compound, case, functional, remark, result
α-cristobalite SiO2(101) with 4.9 single silanols per nm², "band of the Hf-O stretch of OH bonded to Hf (the lower in wavenumber of 2 such; one mode per cell) at the reacting site after the step O-HfCl2(OH)* + H2O → O-HfCl(OH)2* + HCl (earlier: HfCl4 binds at O-H and loses Cl as HCl, then H2O replaces the grafted group's Cl with OH, releasing HCl), 1.6 nm² cell", rev-vdW-DF2, such values missed their lab check in r2SCAN+rVV10; the product may have lower forms, vibrational frequency in the harmonic approximation 552 1/cm
(0001)-oriented β-Si3N4 with 6.0 NH2 and 6.0 NH surface species per nm², "band of the rock of NH2 bonded to Si (3 modes per cell) at the reacting site before the step N-H* + Mo(NtBu)2(NMe2)2 → N-Mo(NtBu)2(NMe2)* + HNMe2, computational cell 1.5 nm² in area", DFT-PBEsol, such values missed their lab check in r2SCAN+rVV10, intensity-weighted centroid of the harmonic frequencies 869 1/cm